First-principles data

Within rigid-ion Morse (force field), rhombohedral Ge₂MgO₆Zn in R3, No. 146 ((0001) biaxial strain, ε = +1%) is found to have an energy difference ΔE with respect to the unstrained lattice of 2.879 meV atom⁻¹ and a mean in-plane normal stress in the tension-positive convention of 4.640 GPa.
Within PBE+D3, orthorhombic GeN₂Zn in Pna2₁, No. 33 (+2% equibiaxial strain in (001), other strain components zero) is found to have a directional harmonic mean hole mass ⟨1/mh*⟩⁻¹ of 0.385 mₑ, an energy difference ΔE with respect to the unstrained lattice of 11.07 meV atom⁻¹ and a mean in-plane normal stress in the tension-positive convention of 7.248 GPa.